Calculated properties

1. tetragonal polymorph of Hf0.5Zr0.5O2 (P42/nmc) with 6.25% of its cation sites taken by La and 6.25% by Ta, clamped to the polar phase's (001) plane at 0% biaxial strain, in its own lowest orientation, one quasi-random Hf14Zr14La2Ta2O64 cell: r2SCAN+rVV10 (remark: the tetragonal cell is distorted, and is tetragonal only on average) mean bond length of Ta 1.966 Å